Calculations on Rh growth on Rh(211) by thermal ALD with alternating pulses of Rh(acac)3 and O₃ (doses: 10 Pa for 2 s then 100 Pa for 10 s, with 5 s purges, acac: acetylacetonate) with a mean-field microkinetic model on RPBE//rev-vdW-DF2 (worse than guessing on published processes) (remark: this model missed its lab check; every site acts as a step edge in the model; the model has no sink for the precursor's carbon, so any that stays limits growth; crowding rests on a rough rule; saturation is unsure, as dense layers rebuild the surface; no growth of Rh, with solid RhO2 favoured; that may be false, as this functional puts deposition too far uphill) yield a net Rh growth per cycle at 100 °C of 0.012 atoms/nm², a net Rh growth per cycle at 200 °C of 0.00 atoms/nm² and a net Rh growth per cycle at 300 °C of 0.00 atoms/nm².